Simulation summary

DFT-PBEsol predicts that Ag2Al2STeSe2 (C2) (+1% biaxial strain in the (001) plane) (remark: doubtful) has a direction-averaged optical dielectric constant of 7.587 and a long-wavelength refractive index n∞ averaged over polarisation directions of 2.755.
HSE06+BSE gives TeCl3 (Cm) (at 6 GPa) a lowest direct exciton binding energy of 0.661 eV, a spectral position of the lowest-energy bright exciton of 3.054 eV and a 589 nm refractive index with excitonic contributions included of 2.561.
DFT (LDA) gives ScRhPt2 (P4/mmm, #123) a calculated Eg of 0.00 eV.
vdW-DF3-opt2 gives NaAgAl2S4 (I-4) a cell volume per atom of 21.9 Å3/atom.
DFT-PBEsol predicts that TiTe4 (P4/mcc, #124) (remark: without LO-TO splitting) has a highest-frequency Γ mode without LO–TO splitting of 285 1/cm.
DFT-PBEsol gives NiO (R-3m, #166) (uniaxial strain ε = -2% along [1-100]) an average transverse strain of 0.762 %.
DFT-PBEsol gives RuRhPtAl3 (Amm2, #38) (-3% isotropic strain within the (001) plane) a lowest zone-centre optic mode frequency (negative when imaginary) of 114.2 1/cm.
DFT (r2SCAN) predicts that In2AsSb (Pmn21) has a mass per unit volume of 5.575 g/cc, an average nearest-neighbor distance ⟨dNN⟩ of 2.691 Å, a lattice parameter a of 4.479 Å, a lattice parameter b of 8.981 Å, a length of lattice vector c of 6.313 Å and an average In-site bond length (4 nearest neighbors) of 2.745 Å.
OFR2 predicts that RaTiO3 (Pm-3m) has an E_form of -3.16 eV/atom.
vdW-DF3-opt1 gives ZrIr2In (Pmmm, #47) an electronic DOS in a window of about ±0.2 eV centered on the Fermi energy of 0.291 states/eV per atom and a mean magnitude of the group velocity on the Fermi surface of 6.578 10⁵ m/s.
SevenNet-l3i5+D3(BJ) (machine-learned potential) gives Li2NaAuO (P4/mmm) an elastic stiffness coefficient c44 of 20.26 GPa, an isotropic Poisson ratio (VRH) of 0.247, a longitudinal sound velocity vl (polycrystalline) of 3.702 km s⁻¹, a speed of sound (shear waves, polycrystal) of 2.146 km s⁻¹ and a Debye temperature from elastic constants of 292.0 K.
DFT (r2SCAN) gives In3GaAl2As6 (P3m1, #156) a hole conductivity effective mass (directional harmonic mean) of 0.130 m0.
PET-OMAD-S (machine-learned potential) predicts that RuPt (P4/nmm) has a cell volume per atom of 14.2 Å3/atom.
DFT-PBEsol gives K4Pt2S2TeSe (Cm, #8) a cell volume per atom of 26.4 Å3/atom.
HISS predicts that CoZn (Pm-3m) (remark: doubtful) has a cell volume per atom of 13.7 Å3/atom.
DFT-PBEsol gives Sr2CoO3 (Immm, #71) a K0 of 109 GPa.
DFT (r2SCAN) predicts that Fe2Co4AlGaC2 (I4/mmm, #139) has a net magnetic moment μ of 0.79 μB per atom.
PET-OMat-S (machine-learned potential) predicts that Mg2Ga3 (R-3m) has a K0 of 39 GPa.
vdW-DF-C09 gives Mo6PtRh (Pm-3) an electronic DOS in a window of about ±0.2 eV centered on the Fermi energy of 1.176 states/eV per atom.
vdW-DF-cx gives L11 PdAg (R-3m) a cell volume per atom of 15.5 Å3/atom.
MACE-MPA-0 (machine-learned potential) gives K2CdTiO4 (I-4, #82) (remark: doubtful: it relaxed to a cell whose proportions differ from the given one's by over 8%) a K0 of 40 GPa.
hybrid DFT (HSE06) gives Ga3AlAs2Sb2 (Pmm2) (-0.8% biaxial strain in the (100) plane) a calculated Eg of 0.82 eV.
hybrid DFT (HSE06) gives HfTaPdSb3 (I212121) a calculated Eg of 0.00 eV.
DFT (LDA) gives Al6MoWCo4 (I4/mmm, #139) (keeping the Ti6MoWCo4 lattice) a calculated Eg of 0.00 eV.
optB88-vdW gives NiS6F2 (C2/m, #12) an E_form of -0.70 eV/atom.
HISS gives CdIr2Sn2 (P-3m1, #164) (+1% isotropic strain within the (0001) plane) (remark: without LO-TO splitting) a highest-frequency Γ mode without LO–TO splitting of 210 1/cm.
DFT-PBEsol gives TaNb2VC4 (P3m1, #156) a lowest zone-centre optic mode frequency (negative when imaginary) of 98.15 1/cm.
MACE-MPA-0 (machine-learned potential) gives Pb2PtSeS2 (C2/c, #15) a lowest zone-centre optic mode frequency (negative when imaginary) of -120.3 1/cm.
DFT-PBEsol gives BaLiCuSi (R3m, #160) (keeping the BaPdCuSi lattice) an in-plane ρλ product of 16.87 10⁻¹⁶ Ω m² and a product of resistivity and electron mean free path along the c direction of 33.71 10⁻¹⁶ Ω m².
DFT (LDA) predicts that Ga2BiSbO8 (Immm, #71) (keeping the Al2BiSbO8 lattice) has a calculated Eg of 0.43 eV.
PET-OMAD-S (machine-learned potential) gives BaMg4Ge3 (P4/mmm) a K0 of 46 GPa.
AM05 predicts that Ti4RuIrSi4 (C2/m, #12) has an electronic DOS in a window of about ±0.4 eV centered on the Fermi energy of 0.726 states/eV per atom.